Sn3ZrS6Te2 (Cm, monoclinic) (+1.2% (001) biaxial strain) was studied in DFT-PBE, where its distance from Zr to its farthest first-shell neighbor equals 2.591 Å and its strain component in the direction normal to (001) equals -0.489 %.